formula, space group, system, functional, remark, result
product complex of the gas-phase protolysis Al(CH3CH(CH3)O)(CH3)2 + CH3C(O)OH → Al(CH3C(O)O)(CH3)2 + CH3CH(CH3)OH, -, singlet state, ωB97X-D3(BJ), -, H-O bond distance (bond that forms during the reaction) 1.03 angstrom; Mayer bond index of the H-O bond that the reaction creates 0.75
β-Si₃N₄(0001) slab capped with 6.0 NH₂/nm² and 6.0 NH/nm², -, "etch step (*N)2SiF2 + PF3(g) → (*N)SiF3 + *N(PF2) (PF3 breaking the Si-N back bond; once the site has reacted with 1 HF; the site also has a dative bond to *NH2), lateral cell size: 1.50 nm²", r²SCAN+rVV10, this method missed its lab check on barriers; other bonds change too, activation energy from the adsorbed state 2.20 eV; TS energy relative to isolated reactants 1.76 eV; reverse energy barrier ΔE‡ relative to an intermediate 1.45 eV
amorphous gallium zinc oxide with an atomic Ga:Zn ratio of 1:2, -, "O atom (bonded to 4 Zn; 2.77 Å from the defect) at an O vacancy holding two H (charge 0; as two H on metals; the missing O was bonded to 4 Zn; nearest metals Zn at 1.6 Å, Zn at 1.8 Å, Zn at 2.3 Å, Zn at 2.6 Å and Zn at 3.4 Å)", HSE06 on r²SCAN geometries, such values missed their lab check; a learned potential made the glass, ¹⁷O NMR quadrupolar coupling parameter C_Q -2.92 MHz
gaseous Ru(cod)(CO)3, -, "cod: 1,5-cyclooctadiene", ωB97X-D3(BJ), -, permanent dipole moment 3.05 D
gas-phase oxidative addition TaHCp2 + NH3 → TaH2(NH2)Cp2, -, -, transition-state theory with Eckart tunneling on ωB97M-V//ωB97X-D3(BJ), "this method missed its lab check on rates; needs a change of spin, so may be far slower; another path, which needs no crossing of spins, may set the rate; may be far slower at low pressure; strong spin-orbit coupling is left out", log10 of the per-collision reaction probability for the singlet pathway at 100 °C in the high-pressure limit -9.7; log10 of the per-collision reaction probability for the singlet pathway at 200 °C in the high-pressure limit -8.7; log10 of the per-collision reaction probability for the singlet pathway at 300 °C in the high-pressure limit -8.0; log10 of the per-collision reaction probability for the singlet pathway at 400 °C in the high-pressure limit -7.5
AlN, -, "H–Sc complex (Hᵢ–Sc_Al), spin-polarized, total moment 0 μB at charge state +1 and 1 μB at charge state 0, not the lowest-energy structure but a metastable one at charge state 0", HSE06, one charge is never the lowest (negative U), E(0/+) - E_VBM 4.81 eV; E_CBM - E(0/+) 0.78 eV
Ti_Zr in a-Zr₄₁Si₁₁N₄₈, -, mean value over the sites sampled, RPBE on r²SCAN geometries, not checked against measurements; a learned potential made the glass, substitutional energy with respect to bulk titanium and bulk zirconium 0.18 eV
polar Pca2_1 Hf₀.₅Zr₀.₅O₂(001) slab between the Ti faces of two TiN(111) electrodes shorted together, -, "8 cation planes thick, ordered alloy, rock-salt TiN strained to the film, abrupt single-domain model, polarization relative to cubic fluorite, W in place of the metal of the electrode's first plane at the top interface, polarized away from the top interface", TASK on r²SCAN+rVV10 geometries, not checked against measurements; the film became distorted at an interface, "through-thickness electric field in the film (positive along P, negative against it) -6.3 MV/cm"
amorphous Ga-Zn-O (Ga:Zn = 1:5) containing one interstitial N₂ molecule, -, -, r2SCAN, a learned potential made the glass; not checked against measurements; a lower hop is often missed; one hop doesn't show how mobile it is, standard deviation of the lowest single-hop N₂ migration barrier over void-adjacent sites in charge state 0 0.51 eV
monoclinic HfO₂, No. 14, "H–La complex (Hᵢ–La_Hf), charge -2, C1 symmetry, local vibrational mode: the 2nd highest of 3", HSE06 at r²SCAN's lattice, -, "harmonic mode frequency ω (96-site supercell, Brillouin zone sampled at one point) 1252 1/cm"
gaseous CuCp(OH), -, name: (cyclopentadienyl)(hydroxo)copper, binary-encounter-Bethe (BEB) theory on G0W0 levels//ωB97X-D3(BJ), not checked against measurements, total ionisation cross section σ_ion for 10 eV electrons 0.273 Å²; total ionisation cross section σ_ion for 12 eV electrons 0.938 Å²; total ionisation cross section σ_ion for 15 eV electrons 2.41 Å²; total ionisation cross section σ_ion for 20 eV electrons 5.48 Å²; total ionisation cross section σ_ion for 30 eV electrons 10.3 Å²; total ionisation cross section σ_ion for 50 eV electrons 14.9 Å²
"Zn-O bond-breaking step in the etching of In, Ga, Zn or Sn oxide (e.g. IGZO or ITO, modeled by the Zn(OH)(H₂O)₂-OSn(OH)₃ cluster) by aqueous OH⁻", -, "extra explicit H2O: 3, etchant: 1 mol/L, reaction type: hydrolysis", LC-ωPBE-D3(BJ)/SMD//B3LYP-D4, "this method missed its lab check; the change with temperature is unreliable; the metal has fewer neighbors than in many solids, so may react far more easily than its film; the metal may hold too few waters; ωB97M-V's barriers on metals are below measured ones; forms with a further bridge, which can be much lower, were left out", log10(k_Eyring/s⁻¹) per bond at 80 °C with 1 mol/L etchant 6.8
GaP, -, substitutional Bi on the P site (BiP), DD-RSH-CAM, -, zero-phonon line (ZPL) for electron capture at q = +1 2.07 eV; reorganisation energy λ for electron capture by a centre of charge +1 0.20 eV; average phonon energy for electron capture in charge state +1 33 meV; lower bound on the Huang–Rhys factor S for electron capture in charge state +1 5.9; classical CC-diagram barrier to nonradiative electron trapping by a defect of charge +1 4.48 eV; vertical emission energy for radiative electron capture by the +1 state 1.87 eV
"tantalum (110) surface, bare before adsorption, with 4.3 × 10¹⁴ Cl atoms/cm² adsorbed", -, "reaction Cl(g) → Cl(surface), in-plane supercell area: 0.92 nm2", rev-vdW-DF2//r²SCAN+rVV10, r2SCAN+rVV10 missed its lab check, ΔEr averaged over coverage from 0 to this value -4.77 eV
GaN, -, "substitutional Ca on the Ga site (CaGa), charge +1, spin 1, about Cs symmetry, nucleus: Ga with 4 N at 1.92 to 1.96 Å, 1.96 Å from the atom with the most spin, mean of 4 alike", HSE06, the isotropic part lacks core polarization, ⁶⁹Ga isotropic hyperfine coupling -50.7 MHz; ⁶⁹Ga anisotropic hyperfine parameter b (A∥ = a + 2b) 0.97 MHz
amorphous In-Ga-Zn oxide (In:Ga:Zn = 4:2:3), -, "O atom (neighbours Ga at 1.86 Å (which has 4 O), Ga at 1.88 Å (5 O), Zn at 2.04 Å (5 O), Ga at 2.31 Å (5 O)), defect-free, quenched sample 6, 1 eV broadening, energy scale calibrated to ZnO's measured peak", LAK with a full core hole on r²SCAN geometries, such values missed their lab check; a learned potential made the glass, rising-edge energy at 0.25 Mb in the O K-edge absorption spectrum 532.85 eV; O K-edge XAS centroid (528–548 eV) 538.93 eV; 1st peak energy in O K-XANES (of 2 peaks) 535.6 eV; energy position of oxygen K-edge XANES peak 2 of 2 539.5 eV
hexagonal La₂O₃, -, "N–N complex (NO–NO), charge -1, spin 1/2, on the O site with 6 La at a mean 2.73 Å and the O site with 4 La at a mean 2.39 Å, about Cs symmetry, nucleus: N with 6 La at 2.73 to 2.79 Å, 1 O at 3.07 Å and 1 N at 3.12 Å, part of the defect and with the most spin", HSE06, this charge is never the stable one, ¹⁴N principal hyperfine coupling constant (smallest in magnitude) -20.8 MHz; intermediate-magnitude principal value of the ¹⁴N hyperfine tensor -21.6 MHz; principal ¹⁴N hyperfine coupling constant of largest magnitude 83.2 MHz; core-polarization contribution to the ¹⁴N isotropic hyperfine coupling constant -36.6 MHz
Ga7AlAs8, F-43m, "vanadium (V, which isn't a vacancy) on Al's site, an ordered alloy", DD-RSH-CAM, -, "distance between V and its nearest neighbor As in the 0 charge state 2.48 angstrom; distance of the V atom from the lattice site, charge 0 0.04 angstrom; distance between V and its nearest neighbor As in the -1 charge state 2.52 angstrom; distance of the V atom from the lattice site, charge -1 0.13 angstrom"
reaction TiF4(g) + Si3H8(g) → TiSi2(s) + SiF4(g) + 4 H2(g), -, -, rev-vdW-DF2, "this method missed its lab check, putting depositions too far uphill", ΔE_elec of reaction -1.69 eV; Gibbs free energy of reaction at 200 °C and 1 bar partial pressure of each gas -2.98 eV; Gibbs free energy of reaction at 300 °C and 1 bar partial pressure of each gas -3.22 eV; Gibbs free energy of reaction at 400 °C and 1 bar partial pressure of each gas -3.47 eV
one HCl molecule on free-standing monolayer 1H-MoS₂ with a vacancy of one Mo and all its six S neighbours, -, -, HSE06-D3(BJ) on r²SCAN+rVV10 geometries, "r2SCAN+rVV10 missed its lab check on the few such cases measured; the empty opening is metastable; one such state, which may not be the lowest", dissociative chemisorption energy relative to the free gas molecule -3.81 eV
Ni at the Σ13 (510)[001] symmetric tilt grain boundary in bcc Mo, -, "substituting for Mo 2.2 Å from the boundary plane, one solute atom per 0.76 nm²", r2SCAN, this method missed its lab check, segregation energy relative to a substitutional site in bulk Mo (negative = favorable segregation) -0.51 eV
intermediate complex in the gas-phase protolytic reaction between PtF₆ and HBr forming PtBrF₅ and HF, -, "triplet, whose only reacting bonds are the old Pt-F and the new H-F", ωB97X-D3(BJ), -, entropy relative to the separated reactants at 298 K and 1 bar -99.9 J/(mol K); F–Br bond length for the shorter additional bond between the two reactants 2.29 angstrom; bond order (Mayer) of the shorter extra fluorine–bromine bond joining the two reactants 0.36; r(F-Br) for the longer additional inter-reactant bond 2.31 angstrom; F–Br Mayer bond order (longer extra bond linking the reactants) 0.34; total Hirshfeld charge of the reactant 1 fragment -0.56 e
surface step SiIOC(CH₃)(CHC(CH₃)(O))* → acac* + SiI* on the Co/Si-terminated CoSi₂(110) surface, -, acac: acetylacetonate, rev-vdW-DF2, not checked against measurements, ΔEr (each adsorbed species calculated separately) -0.22 eV
"In-Ga-Zn oxide (amorphous, 1:4:1 metal atomic ratio)", -, "O atom (bonded to 3 Ga; 2.66 Å from the defect) at interstitial H (charge -1; as a hydroxyl; nearest metals Ga at 2.4 Å, Zn at 2.4 Å, Ga at 2.5 Å, Ga at 2.5 Å and In at 2.8 Å)", LAK on r²SCAN geometries, "such values missed their lab check; a learned potential made the glass; metals trap two of the electrons, and in HSE06 such forms are almost never as stable as charge +1", ¹⁷O NMR quadrupolar coupling parameter C_Q 5.73 MHz
reaction Ir(EtCp)(cod)(g) + AlH3(N(CH3)3)(g) → IrAl(s) + cyclo[C(CHCH3)CHCHCHCH](g) + N(CH3)3(g) + 4 C2H4(g), -, "cod: 1,5-cyclooctadiene", r²SCAN+rVV10//rev-vdW-DF2, "this method missed its lab check, putting depositions too far uphill", ΔE_elec of reaction 0.53 eV; Gibbs free energy of reaction at 200 °C and 1 bar partial pressure of each gas -3.00 eV; Gibbs free energy of reaction at 300 °C and 1 bar partial pressure of each gas -3.70 eV; Gibbs free energy of reaction at 400 °C and 1 bar partial pressure of each gas -4.40 eV
amorphous indium zinc oxide with an atomic In:Zn ratio of 1:2, -, hydroxyl's H at interstitial H (charge -1; with two electrons trapped on metals), HSE06 on r²SCAN geometries, "such values missed their lab check, which had only other elements; a learned potential made the glass; most sites may ionize in a larger cell; most sites include a lasting rearrangement of the glass; most sites are probably less stable than at charge +1", "mean abs(C_Q) for ²H over the 8 sites whose O is coordinated to 1 In + 2 Zn 0.253 MHz; size of the quadrupole coupling C_Q of ²H, mean over the 3 sites where its O is bonded to 2 Zn 0.252 MHz; size of the quadrupole coupling C_Q of ²H, mean over the 7 sites where its O is bonded to 3 Zn 0.263 MHz"
alpha-Al₂O₃, No. 167, "substitutional Rh on the Al site (RhAl), Q = +2, S = 1, ~C1", r²SCAN on HSE06 geometries, -, total aluminum spin population 0.02 electrons; total oxygen spin population 0.93 electrons; total rhodium spin population 1.05 electrons
"In-Ga-Zn oxide (amorphous, 1:3:2 metal atomic ratio)", -, "O atom (bonded to 1 In and 2 Ga; 3.63 Å from the defect) at interstitial H (charge -1; as H on metal; nearest metals Ga at 1.8 Å, In at 2.1 Å, Ga at 2.5 Å, Zn at 2.6 Å and Ga at 2.6 Å)", r2SCAN, such values missed their lab check; a learned potential made the glass; usually not the lowest form at this charge, ¹⁷O NMR quadrupolar coupling parameter C_Q 4.91 MHz; asymmetry parameter of the nuclear quadrupole interaction 0.07
WC, P-6m2, "WC-type structure, in tension along [2-1-13], other stresses relaxed", r2SCAN, past the first instability in r2SCAN, "ε_trans (⊥ load, ⊥ [01-10]) at ε_axial = +15% -2.6 %; ε_trans (⊥ load, ⊥ [01-10]) at ε_axial = +17.5% -3.2 %; ε_trans (⊥ load, ⊥ [01-10]) at ε_axial = +20% -4.0 %"
rutile GeO2, P42/mnm, "Si on Ge's site next to a vacancy of Ge, charge -3, spin 1/2, about C1 symmetry, nucleus: O with 1 Si at 1.80 Å and 1 Ge at 1.93 Å, with the most spin", r²SCAN on HSE06 geometries, in a test radical the isotropic part was over 25% off the all-electron value, ¹⁷O A_iso -104 MHz; ¹⁷O dipolar hyperfine coupling T (A∥ = a_iso + 2T) -121 MHz
oxygen vacancy (V_O) in the vicinity of the HfO₂/GaN(0001) interface, -, "interface 2 between GaN (N face, (000-1)) and amorphous HfO₂, 1.9 Å into the HfO₂, 2 Hf nearest neighbours", r2SCAN, one site in one model; the same calculation in HSE06 missed its lab check, "Hubbard U of the defect level, U_eff, with q = 0 as the middle charge state 0.01 eV; Hubbard U of the defect level, U_eff, with q = -1 as the middle charge state 0.45 eV"
NbAl₃, No. 139, "vacancy-assisted Zr migration, on the Al sublattice, in a pair with one Al vacancy", PBEsol on r²SCAN geometries, not checked against measurements; activation energies built on it missed their lab check, "Em in the (001) plane 1.32 eV; Em (3D), upper bound 1.82 eV; maximum saddle-point energy of the dopant-moving jumps, with the lowest dopant–vacancy pair as zero 1.32 eV"